Formula, Space group, Case, Method, Bulk modulus B0 [GPa]
CrFe5Ga2, I4/mmm, -, DFT-PBEsol, 223
CaTiIrAl, F-43m, -, DFT-r2SCAN, 131
K2TeO4, "I4/mmm, No. 139", in the unit cell of Rb2TeO4, DFT-PBEsol, 25
HT-TiPtGe, Pnma, -, DFT-r2SCAN, 186
PbCrF6, "R-3, No. 148", -, PET-OMat-S (machine-learned potential), 9
Nb2NiAl3, "R-3m, No. 166", -, DFT-PBEsol, 168
PdGe, "P6_3/mmc, No. 194", -, PET-OMAD-S (machine-learned potential), 134
LiLuNiPb, F-43m, -, DFT-PBEsol, 86
V4AlSn, "I422, No. 97", in the unit cell of Ta4AlSn, DFT-PBEsol, 58
Sc2GeTe4, Fd-3m, -, SevenNet-0 (machine-learned potential), 37
ordered Ta2.5Nb0.5CAs, "Amm2, No. 38", -, PET-OMat-S (machine-learned potential), 206
GdPd2Ga3, P6/mmm, -, SevenNet-l3i5 (machine-learned potential), 114
Y3FeSn, "Pm-3m, No. 221", -, PET-OMat-S (machine-learned potential), 54
ordered Ga0.5Al0.5S, "P-6m2, No. 187", -, PET-OMAD-S+D3(BJ) (machine-learned potential), 42
CrAu5, "C2/m, No. 12", -, PET-OMat-S (machine-learned potential), 63
Pd4Ge, "P4/nbm, No. 125", -, PET-OMAD-S (machine-learned potential), 169